TaTi2SnSe8 [P3m1] was studied in HSE06+D3(BJ), where its heat of formation equals -0.94 eV per atom. Within SOGGA, Al4PtRh3 [Im-3m, #229] is found to have a heat of formation of -1.02 eV per atom. Fe4Mn [Fmmm, #69] was studied in PBEsol, where its heat of formation equals 0.03 eV per atom. Cu2GaIn3Te8 [F222, #22] was studied in r2SCAN, where its heat of formation equals -0.31 eV per atom. CaAuZn2 [Cmcm] was studied in BEEF-vdW (remark: doubtful: it includes the strain energy of another functional's geometry), where its heat of formation equals -0.43 eV per atom. Within PBEsol, AgPtRh [P4/nmm, #129] is found to have a heat of formation of 0.00 eV per atom. Within PBEsol, As4SSc6Te [C2/m, #12] is found to have a heat of formation of -1.50 eV per atom. Within HSE06, ScY2Zn [P4mm, #99] (remark: doubtful: it includes the strain energy of another functional's geometry) is found to have a heat of formation of -0.17 eV per atom. Within r2SCAN, AuGa4Mg2Sr2Zn3 [Cm, #8] is found to have a heat of formation of -0.42 eV per atom. V3B4 [Immm] was studied in r2SCAN, where its heat of formation equals -0.88 eV per atom. In the lab, V3B4 (Immm) shows a formation enthalpy of -486.6 kJ/mol (298 K). Within PBEsol, PtS [P4_2/m, #84] is found to have a heat of formation of -0.44 eV per atom. In experiments on PtS (cooperite, P42/mmc), the formation enthalpy is -81.6 kJ/mol, or -0.423 eV/atom. CdPb2Se2Te [Immm, #71] was studied in MS-B86bl (remark: doubtful: it includes the strain energy of another functional's geometry), where its heat of formation equals -0.39 eV per atom. Within PET-MAD-S 1.6 (machine-learned potential), BaInBi4 [F-43m] is found to have a heat of formation of -0.28 eV per atom. Ir2NbRh [P4/mmm, #123] was studied in optB88-vdW, where its heat of formation equals -0.61 eV per atom. Within PBEsol, V2WSi3Ge3 [C2] is found to have a heat of formation of -0.33 eV per atom. CdMg3Te4 [Pm-3m, #221] was studied in PET-OMat-S (machine-learned potential), where its heat of formation equals -0.67 eV per atom. Within r2SCAN, Fe2MgPd12Zn [I4/mmm, #139] (remark: doubtful: it includes the strain energy of another functional's geometry) is found to have a heat of formation of -0.27 eV per atom. AsMoP [C2/m, #12] was studied in HSE06 (remark: doubtful: it includes the strain energy of another functional's geometry), where its heat of formation equals -0.45 eV per atom. Co2Fe2NbZr [Imm2, #44] was studied in PET-OMat-S (machine-learned potential), where its heat of formation equals -0.21 eV per atom. Cu2Sn4Sr3 [C2/m, #12] was studied in r2SCAN, where its heat of formation equals -0.55 eV per atom. Within r2SCAN+rVV10, BeSb2 [C2/c, #15] (remark: doubtful: it includes the strain energy of another functional's geometry) is found to have a heat of formation of 0.02 eV per atom. Ga2Ge2O7 [C2/c] was studied in WC (remark: doubtful: it includes the strain energy of another functional's geometry), where its heat of formation equals -1.71 eV per atom. Within optB88-vdW, PPd4Si [I4_1/amd, #141] (remark: doubtful: it includes the strain energy of another functional's geometry) is found to have a heat of formation of -0.40 eV per atom. Ba2Sc2Au2Te5Se [Pm] was studied in PET-MAD-S 1.6 (machine-learned potential), where its heat of formation equals -1.39 eV per atom.